We ran rev-vdW-DF2 on an ordered monolayer of the thiol C8H18S (R-SH → RS* + H*, R = octyl, H* on a surface anion) on clean anatase TiO2(101) surface (Γ = 5.17 molecules nm⁻², 2/cell) (remark: this kind of calculation missed its lab check; such tilts were far too large; protons moved, so the layer isn't quite the equation's product) and found that its average chain tilt angle with respect to the surface normal is 29.5 degrees.

When an ordered monolayer of the thiol C11H24S (R-SH → RS* + ½ H2, R = undecyl) on unmodified copper (111) (Γ = 5.21 molecules nm⁻², 2/cell) is calculated with rev-vdW-DF2 (remark: this kind of calculation missed its lab check; without the metal adatoms that real thiolates bind; such tilts were far too large), the average chain tilt angle with respect to the surface normal is 32.5 degrees.

We ran rev-vdW-DF2 on an ordered monolayer of the silanetriol C11H26O4Si (O-H* + R-Si(OH)3 → O-Si(OH)2R* + H2O, R = 11-hydroxyundecyl) on (101) surface of α-cristobalite SiO2 with a single-silanol density of 4.9 nm⁻² (Γ = 4.9 molecules nm⁻², 2/cell) (remark: this kind of calculation missed its lab check; such tilts were far too large; the silanes aren't cross-linked) and found that its average chain tilt angle with respect to the surface normal is 20 degrees.

We ran rev-vdW-DF2 on an ordered monolayer of the carboxylic acid C12H24O2 (R-COOH → RCOO* + H*, R = undecyl, H* on a surface anion) on bare monoclinic HfO2(001) (2.53 molecules per nm², 2 per cell) (remark: this kind of calculation missed its lab check; such tilts were far too large; includes a rearrangement of the surface) and found that its average chain tilt angle with respect to the surface normal is 64 degrees.

We ran rev-vdW-DF2 on an ordered monolayer of the sulfonic acid C18H38O3S (R-SO3H → RSO3* + H*, R = octadecyl, H* on a surface anion) on clean alpha-Al2O3 (0001) (Γ = 3.41 molecules nm⁻², 2/cell) (remark: this kind of calculation missed its lab check; such tilts were far too large) and found that its average chain tilt angle with respect to the surface normal is 52.5 degrees.

When an ordered monolayer of the phosphonic acid C12H27O3P (R-PO(OH)2 → RPO3H* + ½ H2, R = dodecyl) on bare W(110) (4.04 molecules per nm², 2 per cell) is calculated with rev-vdW-DF2 (remark: this kind of calculation missed its lab check; such tilts were far too large), the average chain tilt angle with respect to the surface normal is 44 degrees.

When an ordered monolayer of the carboxylic acid C13H10O2 (R-COOH → RCOO* + ½ H2, R = biphenyl-4-yl) on unmodified molybdenum (110) (Γ = 4.09 molecules nm⁻², 2/cell) is calculated with rev-vdW-DF2 (remark: this kind of calculation missed its lab check; such tilts were far too large; a carboxylate has bent over, and binds through its carbon too), the average chain tilt angle with respect to the surface normal is 31 degrees.

When an ordered monolayer of the carboxylic acid C9H18O2 (R-COOH → RCOO* + ½ H2, R = octyl) on clean TiN(100) (Γ = 3.2 molecules nm⁻², 2/cell) is calculated with rev-vdW-DF2 (remark: this kind of calculation missed its lab check; such tilts were far too large), the average chain tilt angle with respect to the surface normal is 56.5 degrees.

When an ordered monolayer of the phosphonic acid C12H27O3P (R-PO(OH)2 → RPO3H* + H*, R = dodecyl, H* on a surface anion) on pristine m-ZrO2(-111) (Γ = 4.51 molecules nm⁻², 2/cell) is calculated with rev-vdW-DF2 (remark: this kind of calculation missed its lab check; such tilts were far too large; a proton has passed between the heads, so the equation gives their average form), the average chain tilt angle with respect to the surface normal is 37 degrees.